Computed values

Ni₂PdPt (Pmmm) | DFT-r2SCAN | distance between the nearest nickel and platinum atoms: 2.60 angstrom | distance between the nearest nickel and palladium atoms: 2.62 angstrom
CaHfCl₆ (P3̄1c) | r2SCAN+rVV10 | distance between the nearest hafnium and chlorine atoms: 2.46 angstrom | distance between the nearest calcium and chlorine atoms: 2.72 angstrom
beta-Zn₃As₂O₆ | DFT-r2SCAN | distance between the nearest arsenic and oxygen atoms: 1.77 angstrom | distance between the nearest zinc and oxygen atoms: 1.94 angstrom
MgGaAlGe (Pm) | DFT-r2SCAN | distance between the nearest magnesium and germanium atoms: 2.75 angstrom | distance between the nearest gallium and aluminum atoms: 2.76 angstrom
C₁₈H₃₀CdN₄O₆S₂ (P1̄) | r2SCAN+rVV10 | distance between the nearest nitrogen and hydrogen atoms: 1.02 angstrom | distance between the nearest hydrogen and carbon atoms: 1.08 angstrom | C–C nearest-neighbor distance: 1.37 angstrom | distance between the nearest oxygen and sulfur atoms: 1.46 angstrom | distance between the nearest cadmium and oxygen atoms: 2.35 angstrom
Nd₂Ni₇P₄ (Pmn2₁) | DFT-r2SCAN | distance between the nearest nickel and phosphorus atoms: 2.13 angstrom | distance between the nearest neodymium and phosphorus atoms: 2.90 angstrom
Tl2CuVCl6 (P-3m1) | r2SCAN+U+rVV10 | distance between the nearest vanadium and chlorine atoms: 2.40 angstrom | distance between the nearest copper and chlorine atoms: 2.48 angstrom | distance between the nearest thallium and chlorine atoms: 3.37 angstrom
ordered W₀.₅Mo₀.₅NiP₂ (P6̄m2) | DFT-r2SCAN | distance between the nearest nickel and phosphorus atoms: 2.29 angstrom | distance between the nearest molybdenum and phosphorus atoms: 2.46 angstrom | distance between the nearest tungsten and phosphorus atoms: 2.46 angstrom